CsLi2(OH)3 (P2_1/m) by DFT-r2SCAN → volume 11.3 Å³ per atom